Computed values

## ScInTe3 (space group Cmc21), interstitial In, in the growth that favours it most
r2SCAN+rVV10 with HSE06 band edges results
remark: further charges may be stable
defect formation energy ΔH_D,q (q = +3, E_F = E_V): 0.66 eV